Simulation summary

Compound, Space group, Case, Method, Result
cesium lithium bismuth bromide CsLi2BiBr6, R-3, "Ge-on-Bi substitution, 1 out of 4", DFT-PBEsol, net spin moment of the cell 1 μB; largest spin moment on one atom 0.234 μB
potassium nickel oxide K2NiO2, I4/mmm, "(110) face, 8.3 Å thick layer", DFT-r2SCAN, net magnetic moment 0.40 μB per atom
LiLaGe2, Pnma, "(001) surface, 10.8 Å film", DFT-r2SCAN, surface energy 1.04 J/m²
TiTaNbRu3 intermetallic, P4mm, "(110) face, 8.6 Å thick layer", DFT-PBEsol, work function 4.72 eV